DFT results

Formula	System	Functional	Remark	Activation energy [eV]
otherwise clean Ge(001)-2×1, with its top layer of Si	reaction Cl* + H* → HCl(g) (recombinative desorption) at the two atoms of one dimer (Si-Cl and Si-H), 2.56 nm² cell	r²SCAN+rVV10	this method missed its lab check on barriers; no saddle was found	2.95